Formula & Symmetry & Functional & Remark & Formation energy [eV/atom] \\
\hline
ScPd$_2$Mg$_2$ & P$\bar{3}$m1 & DFT-PBEsol & - & -0.60 \\
AgAlO$_2$ & I$\bar{4}$2d & RPA@r2SCAN & - & -2.13 \\
NaInPbO4 & I-4 & DFT (LDA) & doubtful: it includes the strain energy of another functional's geometry & -1.32 \\
Sn$_3$Si$_2$Ge$_2$C$_3$ & Cm & DFT-PBEsol & - & 0.46 \\
IrGe$_2$ & Pnnm & PET-OMat-S (machine-learned potential) & - & -0.25 \\
Lu$_2$PdAg & P4/mmm & DFT (r2SCAN) & - & -0.64 \\
Na$_2$Ba$_2$BiSb & P$\bar{4}$m2 & DFT (r2SCAN) & - & -0.94 \\
PdPt$_2$TeS$_5$ & Cm & LAK & doubtful: it includes the strain energy of another functional's geometry & -0.36 \\
MoCo & Pmma & r2SCAN+rVV10 & doubtful: it includes the strain energy of another functional's geometry & 0.17 \\
MgCdZnS3 & P63mc & DFT (r2SCAN) & - & -1.14 \\
MgGa2Ge2 & I4/mmm & MACE-MPA-0 (machine-learned potential) & - & 0.09 \\
Mg$_3$HgZn$_2$Te$_6$ & P3m1 & rSCAN & doubtful: it includes the strain energy of another functional's geometry & -0.72 \\
TlCdRhCl6 & P312 & PET-OMAD-S (machine-learned potential) & - & -0.89 \\
CuGa3As2Te2 & P-4m2 & PET-MAD-S 1.6 (machine-learned potential) & - & -0.39 \\
SbInSe2Te & Cm & rVV10 & - & -0.30 \\
AuSbTe & C2/c & vdW-DF3-opt1 & doubtful: it includes the strain energy of another functional's geometry & -0.08 \\